Calculated properties

With PBEsol, we obtain for orthorhombic MoGeSi (Fdd2, orthorhombic) an average DOS within approximately ±0.2 eV of the Fermi level of 0.298 states/eV per atom. With r2SCAN, we obtain for cubic Mo6RhNi (Pm-3, cubic) an average DOS within approximately ±0.4 eV of the Fermi level of 1.110 states/eV per atom.